Simulation summary

C11H11N3O2S (P-1) / r2SCAN+rVV10 / shortest H–N distance: 1.05 Å / shortest C–H distance: 1.08 Å / shortest C–N distance: 1.33 Å / smallest carbon–carbon separation d_min: 1.38 Å / shortest O–S distance: 1.43 Å
Sc3MoMn8 (P1) / r²SCAN / smallest manganese–manganese separation d_min: 2.45 Å / shortest Mo–Mn distance: 2.87 Å / shortest Sc–Mn distance: 2.87 Å
Rb2CdGeI6 (R-3) / r2SCAN+rVV10 / shortest Ge–I distance: 2.97 Å / shortest Cd–I distance: 2.98 Å / shortest Rb–I distance: 3.63 Å
AsSeS (C2/m) / r2SCAN+rVV10 / smallest sulfur–sulfur separation d_min: 2.05 Å / shortest As–Se distance: 2.38 Å
C11H12F6 (P-1) / r2SCAN+rVV10 / shortest C–H distance: 1.08 Å / smallest carbon–carbon separation d_min: 1.35 Å / shortest C–F distance: 1.35 Å
Cs2Sc2UTe6 (C2/m) / r2SCAN+rVV10 / shortest Sc–Te distance: 2.94 Å / shortest U–Te distance: 3.05 Å / shortest Cs–Te distance: 3.76 Å
Ti4SiP (P4/mcc) / r²SCAN / smallest phosphorus–phosphorus separation d_min: 2.47 Å / smallest silicon–silicon separation d_min: 2.47 Å / shortest Ti–P distance: 2.56 Å
Th6TcIn2 (P-62m) / r²SCAN / shortest Th–Tc distance: 2.89 Å / shortest Th–In distance: 3.33 Å
ZrTa2Sn (Cmcm) / r²SCAN / smallest tantalum–tantalum separation d_min: 2.85 Å / shortest Ta–Sn distance: 2.87 Å / shortest Zr–Sn distance: 2.92 Å
La2Y3Ag3 (Immm) / r²SCAN / shortest Y–Ag distance: 3.04 Å / shortest La–Ag distance: 3.26 Å
C6H5Cl2NaO4S (P21/c) / r2SCAN+rVV10 / shortest H–O distance: 0.97 Å / shortest H–C distance: 1.08 Å / smallest carbon–carbon separation d_min: 1.39 Å / shortest O–S distance: 1.45 Å / shortest C–Cl distance: 1.72 Å / shortest Na–O distance: 2.25 Å
Na2CaOsCl8 (P2/m) / r2SCAN+rVV10 / shortest Os–Cl distance: 2.31 Å / shortest Ca–Cl distance: 2.60 Å / shortest Na–Cl distance: 2.64 Å